Calculated properties

Within GW (G₀W₀@r2SCAN), M-type LuTaO4 (C2/c) is found to have a calculated minimum vertical gap between the valence and conduction bands of 6.49 eV, a renormalisation factor Z at the valence-band maximum of 0.78, a quasiparticle weight at the conduction band minimum of 0.82, a calculated electronic band gap E_g with SOC included of 6.30 eV and a calculated spin-orbit-corrected direct band-gap energy of 6.43 eV.
Within HSE06, K2SnP2 (Ibam) is found to have a calculated minimum vertical gap between the valence and conduction bands of 2.30 eV, a calculated electronic band gap E_g with SOC included of 2.16 eV and a calculated spin-orbit-corrected direct band-gap energy of 2.30 eV.
ZnTeO4 (P2/c) was studied in GW (G₀W₀@r2SCAN), where its calculated minimum vertical gap between the valence and conduction bands equals 3.51 eV, its renormalisation factor Z at the valence-band maximum equals 0.77, its quasiparticle weight at the conduction band minimum equals 0.82, its calculated electronic band gap E_g with SOC included equals 3.17 eV and its calculated spin-orbit-corrected direct band-gap energy equals 3.51 eV.
TiVO4 (Pm) was studied in HSE06, where its calculated minimum vertical gap between the valence and conduction bands equals 2.81 eV.
Within HSE06, Li3ErY2Se6 (C2/m) (remark: 4f levels left out) is found to have a calculated minimum vertical gap between the valence and conduction bands of 2.99 eV.
C18H10F2N2O4 (P-1) was studied in HSE06, where its calculated minimum vertical gap between the valence and conduction bands equals 2.27 eV and its calculated electronic band gap E_g with SOC included equals 2.15 eV.
Pb3O2(TeO3) (Cmc2_1) was studied in HSE06, where its calculated minimum vertical gap between the valence and conduction bands equals 3.30 eV, its calculated electronic band gap E_g with SOC included equals 3.25 eV and its calculated spin-orbit-corrected direct band-gap energy equals 3.28 eV.
Within HSE06, (ClO2)GeF5 (C222_1) is found to have a calculated minimum vertical gap between the valence and conduction bands of 3.98 eV and a calculated electronic band gap E_g with SOC included of 3.93 eV.
K2LaAcO4 (P2/m) was studied in r2SCAN, where its calculated minimum vertical gap between the valence and conduction bands equals 4.02 eV and its calculated electronic band gap E_g with SOC included equals 3.70 eV.
Within r2SCAN+U, K3PuO4(OH)2·2H2O (P2_1/c) is found to have a calculated minimum vertical gap between the valence and conduction bands of 2.57 eV and a calculated electronic band gap E_g with SOC included of 2.01 eV.
AuRhF6 (R-3) was studied in HSE06, where its calculated minimum vertical gap between the valence and conduction bands equals 1.48 eV.
Within HSE06, Cs2RuBr5Cl (I4mm) is found to have a calculated minimum vertical gap between the valence and conduction bands of 1.71 eV.
Within HSE06, Ca2ZnWO6 (C2/m) is found to have a calculated minimum vertical gap between the valence and conduction bands of 4.65 eV, a calculated electronic band gap E_g with SOC included of 4.43 eV and a calculated spin-orbit-corrected direct band-gap energy of 4.51 eV.
Na6Br5Cl (C2/m) was studied in HSE06, where its calculated minimum vertical gap between the valence and conduction bands equals 5.56 eV, its calculated electronic band gap E_g with SOC included equals 5.39 eV and its calculated spin-orbit-corrected direct band-gap energy equals 5.39 eV.
KNO (C2/m) was studied in HSE06, where its calculated minimum vertical gap between the valence and conduction bands equals 4.07 eV and its calculated electronic band gap E_g with SOC included equals 3.87 eV.
Within HSE06, FeTe3O7Br (P21/c) is found to have a calculated minimum vertical gap between the valence and conduction bands of 2.81 eV and a calculated electronic band gap E_g with SOC included of 2.76 eV.
Within HSE06, HgAl2TeSe3 (P1) is found to have a calculated minimum vertical gap between the valence and conduction bands of 2.18 eV, a calculated electronic band gap E_g with SOC included of 2.04 eV and a calculated spin-orbit-corrected direct band-gap energy of 2.04 eV.
Within HSE06, C3H6S4 (P2_1/c) is found to have a calculated minimum vertical gap between the valence and conduction bands of 3.94 eV and a calculated electronic band gap E_g with SOC included of 3.87 eV.
MnSnF6 (P312) was studied in HSE06, where its calculated minimum vertical gap between the valence and conduction bands equals 4.27 eV and its calculated electronic band gap E_g with SOC included equals 4.21 eV.
Within HSE06, NaAlAs2O7 (P2_1/c) is found to have a calculated minimum vertical gap between the valence and conduction bands of 5.22 eV and a calculated electronic band gap E_g with SOC included of 5.20 eV.
Within HSE06, K2HfSe3 (Cmcm) is found to have a calculated minimum vertical gap between the valence and conduction bands of 2.16 eV, a calculated electronic band gap E_g with SOC included of 2.14 eV and a calculated spin-orbit-corrected direct band-gap energy of 2.14 eV.
Within HSE06, Bi2AmO4I (P4/mmm) is found to have a calculated minimum vertical gap between the valence and conduction bands of 1.71 eV.
Within HSE06, Ca6Pb2NH (Fm-3m) is found to have a calculated minimum vertical gap between the valence and conduction bands of 1.04 eV, a calculated electronic band gap E_g with SOC included of 0.77 eV and a calculated spin-orbit-corrected direct band-gap energy of 0.77 eV.
Within HSE06, AuSbS2 (C2/c) is found to have a calculated minimum vertical gap between the valence and conduction bands of 1.72 eV, a calculated electronic band gap E_g with SOC included of 1.65 eV and a calculated spin-orbit-corrected direct band-gap energy of 1.65 eV.